DFT results

* Ba3In2O5Se (P4/mmm), neutral Cu interstitial, 33-atom cell, from the pure elements: PET-OMAD-S+D3(BJ) (machine-learned potential) defect formation energy 1.59 eV
* S6Se2Sn3Ta, neutral point defect v_S (site 3 of 6) in a sheet, 36-atom simulation cell: HSEsol (remark: doubtful) work function 5.11 eV
* Al3CrLa2 (10-10) surface (P6_3/mmc), 9.9 Å thick film: GGA-PBEsol work function 2.85 eV
* Ta4MoSSe9 (R3m), neutral S-on-Se antisite (site 2 of 9), 45-atom cell, from the pure elements: DFT-LDA (remark: doubtful: it includes the strain energy of another functional's geometry) defect formation energy -0.76 eV
* As7Ga2In5 (R3m), neutral point defect v_As (site 3 of 7), 42-atom supercell, referenced to the pure elements: DFT-LDA (remark: doubtful: it includes the strain energy of another functional's geometry) defect formation energy 2.48 eV
* Ag4Au (001) surface (I4/mmm), 10.3 Å thick film: MS-B86bl (remark: doubtful) work function 4.00 eV
* CaMnSb2 (P4/nmm): r²SCAN (remark: not the ground state) net moment 0.95 μB per atom
* Cu6InSi (Pmm2), neutral point defect v_Cu (site 1 of 4), 32-atom simulation cell: GGA-PBEsol density of states within about 0.4 eV of the Fermi level 0.310 states/eV per atom